Calculated properties

La2WN4 [#70] | DFT-r2SCAN | NN W–N separation 1.87 angstrom | NN La–N separation 2.48 angstrom
Hf3SnO8 [P2] | DFT-r2SCAN | NN Hf–O separation 2.02 angstrom | NN Sn–O separation 2.03 angstrom
Dy(H2PO2)3 [#12] | r2SCAN+rVV10 | NN H–P separation 1.40 angstrom | NN P–O separation 1.51 angstrom | NN Dy–O separation 2.23 angstrom
Ba2FeSbS5 [#62] | r2SCAN+rVV10 | NN Fe–S separation 2.20 angstrom | NN Sb–S separation 2.44 angstrom | NN Ba–S separation 3.24 angstrom
LaTeCl [#129] | r2SCAN+rVV10 | NN La–Cl separation 3.02 angstrom | NN La–Te separation 3.29 angstrom
Ba2Cd(BO3)2 [C2/m] | DFT-r2SCAN | NN B–O separation 1.38 angstrom | NN Cd–O separation 2.27 angstrom | NN Ba–O separation 2.76 angstrom
BaHgGeSe4 [#40] | r2SCAN+rVV10 | NN Ge–Se separation 2.32 angstrom | NN Hg–Se separation 2.55 angstrom | NN Ba–Se separation 3.32 angstrom
BaTaO3 [#221] | DFT-r2SCAN | NN Ta–O separation 2.05 angstrom | NN Ba–O separation 2.89 angstrom